Calculated properties

Calculations on Co on Si's site in 4H-SiC (space group P63mc) (site 2b at 1/3 2/3 0.25) with r2SCAN with HSE06 band edges yield an emission bandwidth at 300 K for hole capture by a center of charge -1 of 0.37 eV.

With HSE06, we obtain for N on S's site in MgBeS2 (space group I-42d) a (1+/2+) charge transition level above the VBM of 0.09 eV, a (1+/2+) charge transition level below the CBM of 4.09 eV, a (1-/1+) charge transition level above the VBM of 1.01 eV and a (1-/1+) charge transition level below the CBM of 3.17 eV.

Calculations on a single Mg ↔ Ti site swap in Ti3MgN4 (space group Cmmm) (charge: 0) with r2SCAN yield a formation energy of a close antisite pair of 0.06 eV.

With r2SCAN, we obtain for the C_As–C_As complex in CuAu-type GaInAs2 (an ordered alloy) a lowest energy found at a separation of 5.87 Å relative to the nearest-neighbor pair (charge state -2) of -0.08 eV and a lowest energy found at a separation of 5.92 Å relative to the nearest-neighbor pair (charge state -2) of -0.08 eV.

Calculations on Re on W's site in WSeS (space group P-3m1) (in the growth that favours it most) with r2SCAN+rVV10 with HSE06 band edges yield a formation energy (charge +1, Fermi level at VBM) of 0.27 eV and a formation energy (charge -1, Fermi level at VBM) of 2.51 eV.

Calculations on the (101) surface plane of anti-ThCr2Si2-type BiLa2O2 (terminated by half a plane of Bi, with O beneath) with r2SCAN yield a work function φ of 3.57 eV.

Calculations on Li on Ca's site in orthorhombic Ca2Si (space group Pnma) (site 4c at 0.15 0.25 0.58, in the growth that favours it most) with r2SCAN with HSE06 band edges yield a formation energy for EF in the middle of the band gap of 0.32 eV.

With r2SCAN, we obtain for the (010) surface of Sr6Si2O (space group P21/c) (ending in Sr over Sr and Si) a surface energy of 0.46 J/m^2.

With r2SCAN with HSE06 band edges, we obtain for the Mg_i defect in columbite-type Nb2MgO6 (in the growth that favours it most) a formation energy for EF in the middle of the band gap of -0.87 eV.

Calculations on the Hg_Cd defect in CdHgS2 (space group Pna2_1) with DD-RSH-CAM (remark: further charges may be stable) yield a (0/2+) charge transition level above the VBM of 0.12 eV and a (0/2+) charge transition level below the CBM of 1.57 eV.

Calculations on the Pr_Mg defect in SnMgN2 (space group I-42d) (in equilibrium with the phases into which the crystal would decompose) with r2SCAN with HSE06 band edges yield a formation energy (charge +1, Fermi level at VBM) of -0.52 eV and a formation energy (charge 0, Fermi level at VBM) of 1.63 eV.

With r2SCAN with HSE06 band edges, we obtain for the O_i defect in WSc6O12 (space group R-3) an unpaired electron count at charge +2 of 0.00, an unpaired electron count at charge +1 of 1, an unpaired electron count at charge 0 of 0.00 and an unpaired electron count at charge -2 of 0.00.

With HSE06, we obtain for the (011) surface plane of kotoite-type Cd3B2O6 (O-terminated, with CdO beneath, from the bulk band edges) an IP of 6.52 eV.

Calculations on the (100) surface plane of anti-Th3P4-type Bi3Pr4 (terminated by half a plane of Bi, with 2 Pr beneath) with r2SCAN+rVV10 yield an azimuthally averaged tensile surface stress of 0.3 N/m.

With r2SCAN, we obtain for the (001) surface plane of Cu2Lu2O5 (space group Pna2_1) (terminated by half a plane of O, with Cu beneath, from the bulk band edges) an IP of 5.98 eV.

Calculations on the Vac_O defect in sapphire (Al2O3) with HSE06 yield a total spin moment for q = +2 of 0 Bohr magnetons, a total spin moment for q = +1 of 1 Bohr magnetons, a total spin moment for q = 0 of 0 Bohr magnetons and a total spin moment for q = -2 of 0 Bohr magnetons.

With r2SCAN+rVV10 with HSE06 band edges, we obtain for the Te_i defect in Ga2Te3 (space group Cc) (in the growth that favours it most) (remark: further charges may be stable) a formation energy for EF in the middle of the band gap of 1.68 eV.

Calculations on the (001) surface plane of Co2LuGe2 (space group I4/mmm) (terminated by half a plane of Lu, with Ge beneath) with r2SCAN yield a μ_loc (topmost Co atoms) of 0.72 Bohr magnetons.

Calculations on the neutral Vac_Fe defect in CuAl2-type Sn2Fe (Fe-rich) with r2SCAN yield a formation energy E_f of 0.68 eV.

In experiments on ZnS (phase not stated), the defect level below the conduction band is 100 meV (for Cl, donor, anion site). Calculations on Cl on S's site in ZnS (space group P3m1) (site 1a at 0 0 0.34) with r2SCAN with HSE06 band edges yield a (0/1+) charge transition level above the VBM of 3.35 eV, a (0/1+) charge transition level below the CBM of 0.04 eV, a (1-/0) charge transition level above the VBM of 3.37 eV and a (1-/0) charge transition level below the CBM of 0.02 eV.

Calculations on the Pr_Sr defect in Ruddlesden-Popper TiSr2O4 (space group I4/mmm) (in the growth that favours it most) with r2SCAN with HSE06 band edges (remark: Its formation energy is below zero at every Fermi level, so either the crystal takes up this defect in bulk, or a competing phase that would limit it isn't listed) yield a formation energy for EF in the middle of the band gap of -2.30 eV.

With r2SCAN, we obtain for the (10-1) surface plane of titanite-type CaGe2O5 (space group C2/c) (terminated by half a plane of GeO2, with O beneath, from the bulk band edges) an IP of 7.12 eV.

With r2SCAN with HSE06 band edges, we obtain for the Vac_Cd defect in ZnCd2MgO4 (space group Imma) (site 4a at 0 0 0, in the growth that favours it most) a formation energy for EF in the middle of the band gap of 2.09 eV.

With HSE06, we obtain for the (110) surface plane of CoNa4O4 (space group P-1) (Na-terminated, with O beneath, from the bulk band edges) an electron affinity of 1.79 eV.